Calculations on CaHfN₂ [I4₁/amd] with HSE yield a cell volume per atom of 12.9 Å^3/atom.
Calculations on YC₈ [P6/mmm] with r²SCAN yield a cell volume per atom of 10.4 Å^3/atom.